First-principles data

DFT (LDA) gives monoclinic Ag2CsK3Sb2 (Pm, #6) (remark: doubtful: it includes the strain energy of another functional's geometry) a ΔE_mix vs. Cmcm K2AgSb and Cmcm Cs2AgSb of 12.62 meV atom⁻¹.
DFT (LDA) gives orthorhombic AgCsKSb (Ama2, #40) (remark: doubtful: it includes the strain energy of another functional's geometry) a ΔE_mix vs. Cmcm K2AgSb and Cmcm Cs2AgSb of 21.52 meV atom⁻¹.